Computed values

formula	symmetry	theory	result
NbMnIn	P63/mmc	MACE-MPA-0 (machine-learned potential)	GH 36.94 GPa; Young's modulus E in the Hill approximation 100.2 GPa; C11 156.1 GPa; C12 104.9 GPa; C13 70.12 GPa; C33 256.5 GPa
potassium antimony hexafluoride	R-3	N12	GH 5.30 GPa; Young's modulus E in the Hill approximation 13.77 GPa; C11 20.06 GPa; C12 9.62 GPa; C13 5.60 GPa